CrAl2La3O9 (space group P-3m1, #164) / r2SCAN+U / magnetization M 0.0 μB/atom
Mg3SeS2 (space group Cc, #9) / r2SCAN with spin–orbit coupling / r2SCAN band gap with spin-orbit coupling 3.69 eV
Al2SnO5 (space group Cmcm) / r2SCAN / elastic constant C11 299 GPa / elastic constant C12 131 GPa / elastic constant C13 153 GPa / elastic constant C22 334 GPa / elastic constant C23 111 GPa / elastic constant C33 265 GPa
Sc5As2S (space group Pnma, #62) / r2SCAN / rigidity modulus 52.7 GPa / Young modulus 134 GPa / Poisson ratio 0.27 / crystal density 4.46 g cm⁻³ / bulk modulus (K) 94.4 GPa / universal anisotropy factor A_U 0.35
AgKClF (space group P6_3mc, #186) / r2SCAN with spin–orbit coupling / r2SCAN band gap with spin-orbit coupling 2.36 eV
Sc2CuZn (space group P4/mmm) / r2SCAN / compression modulus 89 GPa
UK3I2Br6 (space group C2/m, #12) / r2SCAN+U / conduction-band density-of-states effective mass 7.8 m_0 / electron effective density of states (Nc) at room temperature 5.4e+20 per cm³ / energy separation to the next conduction band of the same spin 0.04 eV / energy separation to the opposite-spin conduction band minimum 0.74 eV / valence-band hole effective mass 11 m_0 / hole DOS mass m_dh 9.1 m_0
Co2MnV (space group Fm-3m, #225) / r2SCAN / optical dielectric constant (real part, 633 nm) 14 / imaginary part of the relative permittivity at 633 nm 39